polar orthorhombic (Pca21) HfO2 with Ca on 3.12% of the cation sites, compensating vacancies on 1.56% of the O sites and uncompensated vacancies on 1.56% of the O sites, stress-free, one quasi-random Hf31CaO62 cell, single domain, axis 1 the long one and 3 along the polarization as counted from fluorite; r²SCAN+rVV10 (remark: not checked against measurements); elastic constant C$_{11}$ 389 GPa; elastic constant C$_{22}$ 392 GPa; elastic constant C$_{33}$ 387 GPa; elastic constant C$_{23}$ 130 GPa; elastic constant C$_{13}$ 120 GPa; elastic constant C$_{12}$ 154 GPa
O-adsorbed Ir(100) (θ = 10.2 O/nm², initially adsorbate-free surface), 1.18 nm² cell; r²SCAN+rVV10 (remark: a rebuilt layer, which a real surface needn't reach); mean Bader charge per added oxygen atom bonded to 2 Ir -0.71 e; mean length of the O-Ir bonds formed by added O with Ir coordination number 2 1.928 Å
bare AlN(10-10) surface, ordered monolayer of the carboxylic acid C12H22O2 (R-COOH → RCOO* + H*, R = undec-10-enyl, H* on a surface anion), 2.59 molecules per nm², 2 per cell; optB88-vdW on rev-vdW-DF2 geometries (remark: this kind of calculation missed its lab check; such changes were mostly too negative); coating-induced vacuum level shift without band bending -1.19 eV
amorphous Ta2O5 with 4.7 OH per nm², C atom (in C4H14N2OZr; bonded to 3 H and N; one of 4 alike) of the adsorbed product of the step O-Zr(NMe2)3* + H2O → O-Zr(NMe2)2(OH)* + HNMe2 (earlier: Zr(NMe2)4 binds at O-H and loses NMe2 as HNMe2), coverage 0.79 per nm²; PBEsol ΔSCF on r²SCAN+rVV10 geometries (remark: not checked against measurements; one small patch, and a learned potential made the glass; the surface is metastable, as it has a lower form; one NMe2 had taken a further hydrogen beforehand, which the equation doesn't show; the product may have lower forms); C 1s core-level binding-energy shift relative to C bonded to 3 H and N in gaseous Zr(NMe2)4, averaged over 8 such atoms -0.35 eV
AlF$_{3}$, struck F lattice atom, α-AlF3 structure, bonded to 2 Al, 176-atom cell at 0 K, kicked along [-0.81 -0.19 1 0.1], 79° from pointing at a bonded neighbour, on a line that passes 0.8 Å from the F atom 3.3 Å ahead, one trajectory after a recoil of 35.7 eV; r²SCAN molecular dynamics; E$_{kin}$ of the PKA at 342.26 fs 0.13 eV
amorphous In-Zn oxide (In:Zn = 5:1), Zn atom (bonded to 4 O at 1.95 to 2.02 Å), defect-free, quenched sample 5; LAK on r²SCAN geometries (remark: such values missed their lab check; a learned potential made the glass); ⁶⁷Zn C_Q 26.7 MHz
C in Fd-3m, B on C's site next to a vacancy of C, net spin 2 μB at charge -1 and 1 μB at charge -2; r²SCAN + one-dimensional multiphonon theory with HSE06 coupling (remark: the pair isn't bound at some charges; from an extrapolated curve; other routes probably dominate; such values missed their lab check badly, and real capture can be far faster); electron trapping cross-section at 300 K, direct multiphonon mechanism, trap charge -1 before capture 1e-20 cm²
gaseous GeMeCl, name: chloro(methyl)germanium; binary-encounter-Bethe (BEB) theory on Hartree-Fock orbitals with an ωB97M-V threshold (remark: this method missed its lab check); peak value of the total electron ionisation cross-section Q$_{ion}$ 9.85 Å²
gaseous SiBr(OMe)3, name: bromotrimethoxysilane; CCSD(T)//ωB97X-D3(BJ) (remark: not checked against measurements; the ion is at best metastable); AEA -0.52 eV; vertical detachment energy of the anion 1.89 eV
amorphous indium-zinc oxide (2:1 In:Zn), O atom (bonded to 3 In and 1 Zn; 1.71 Å from the defect) at an O vacancy holding two H (charge +2; as one H on metal and a hydroxyl; the missing O was bonded to 4 In; nearest metals In at 1.9 Å, In at 2.4 Å, In at 2.5 Å, In at 2.9 Å and Zn at 3.5 Å); LAK on r²SCAN geometries (remark: such values missed their lab check; a learned potential made the glass; the sign means little, as η is near 1); electric quadrupole coupling constant C_Q of the O-17 nucleus -1.28 MHz
TS for inward diffusion of O into the stepped Rh(211) surface, the most weakly bound atom of an adsorbed layer of 5.6 O atoms/nm² (4 per cell), with the others left on the surface, between its most stable site up to 2.15 Å deep and that 2.15 to 4.3 Å deep; rev-vdW-DF2; height of the oxygen atom over the uppermost atoms of the pristine surface -2.83 Å; nearest O–Rh separation 1.88 Å; distance between O and its nearest O neighbour in the adsorbed layer 3.89 Å; Bader charge on O -0.83 e
post-reaction complex for the gas-phase silyl transfer Ti(CH$_{3}$)Cl$_{3}$ + SiH$_{2}$Cl$_{2}$ → Ti(SiHCl$_{2}$)(CH$_{3}$)Cl$_{2}$ + HCl, singlet; PW6B95-D3(BJ)//ωB97X-D3(BJ) (remark: not checked against measurements); ΔH_298 with respect to the isolated reactants 145.8 kJ/mol